Calculated properties

| Crystal | Symmetry | Theory | Result |
|---|---|---|---|
| KLi3U2Se6 | #12 | r2SCAN+rVV10 | 3p-projected electron count per K site in the occupied bands 6.0; occupied K 3p band center relative to the Fermi level -13.72 eV; 6d-projected electron count per U site in the occupied bands 2.4; 5f-projected electron count per U site in the occupied bands 2.9; occupied U 5f band center relative to the Fermi level -1.08 eV; 4p-projected electron count per Se site in the occupied bands 4.7 |
| RbLi3Te2 | C2/m | r2SCAN+rVV10 | V/N 28 Å³/atom |